Simulation summary

| Crystal | Case | Method | Remark | Infrared intensity (per cell, field normal to the surface) [km/mol] |
|---|---|---|---|---|
| a-SiO2 terminated by OH at an areal density of 4.1 nm⁻² | band of the C-C stretch of CH bonded to two C and Hf (one mode per cell) at the reacting site before the step O-H* + (O)2Hf(C5H5)(NMe2)* → (O)3Hf(C5H5)* + HNMe2 (earlier: HfCp(NMe2)3 binds at O-H and loses NMe2 as HNMe2, then the grafted group loses NMe2 as HNMe2 to another O-H), supercell cross-section 1.5 nm² | PBEsol | not checked against measurements; one small patch, and a learned potential made the glass | 0.0 |